Formula	Space group	Case	Functional	Remark	Result
(11-20) ordered Mg0.25Cd0.75S0.25Te0.75 surface	R3m, No. 160	11.2 Å film	SCAN+rVV10	doubtful: it includes the strain energy of another functional's geometry	E_surf 0.35 J/m^2
MgSc14Hf	P4/mmm	neutral Sc vacancy (site 4 of 5), 32-atom cell	DFT (r2SCAN)	-	mean outward displacement of first-shell atoms from the defect site 0.005 angstrom; largest host-atom relaxation distance 0.107 angstrom
BiSc4Se3	Pmmm, No. 47	neutral selenium interstitial (Se_i), 32-atom cell	DFT-PBEsol	-	density of electronic states g(E) within roughly 0.4 eV on either side of the Fermi level 0.510 states/eV per atom
RePbF6	R-3, No. 148	-	DFT (r2SCAN)	-	largest on-site spin moment 1.776 μ_B
SnPt3Sr2	R-3m, No. 166	lanthanum-for-strontium substitution (La_Sr), 1 in 8	DFT (r2SCAN)	-	density of electronic states g(E) within roughly 0.4 eV on either side of the Fermi level 0.447 states/eV per atom
(0001) Al2Zn2Pd3 surface	R-3m, No. 166	20.4 Å film	DFT (r2SCAN)	-	nearest-neighbor distance averaged over all atoms 2.535 angstrom; slab thickness between the outermost nuclei 18.80 angstrom; minimum nearest-neighbour distance 2.487 angstrom
(11-20) AgNa4I5 surface	R-3m, No. 166	8.9 Å film	DFT-PBEsol	-	CBM depth below vacuum 2.64 eV
Ti3GeO8	P-4m2, No. 115	tantalum-for-titanium substitution (Ta_Ti) (site 1 of 2), 1 in 12	r2SCAN+D3(BJ)-ATM	doubtful: the moment doesn't fit the electron count, so bands are partly filled on this k-mesh	total spin moment per cell 0.555 μ_B; largest on-site spin moment 0.070 μ_B
Ni3PtFe4	P4/mmm, No. 123	neutral nickel on the iron site (Ni_Fe), 32-atom cell, from the pure elements	DFT (r2SCAN)	-	E_form 0.06 eV
(10-10) SrSiV2O8 surface	P-3, No. 147	13.8 Å film	hybrid DFT (HSE06)	-	nearest-neighbor distance averaged over all atoms 1.731 angstrom; slab thickness between the outermost nuclei 15.66 angstrom; minimum nearest-neighbour distance 1.554 angstrom
(100) FeCd4OSe4 surface	I-4, No. 82	13.6 Å film	hybrid DFT (HSE06)	-	largest on-site spin moment 3.553 μ_B
Ga6InP7	R3m, No. 160	neutral gallium monovacancy (V_Ga) (site 6 of 6), 42-atom cell, from the pure elements	DFT (r2SCAN)	-	E_form 4.73 eV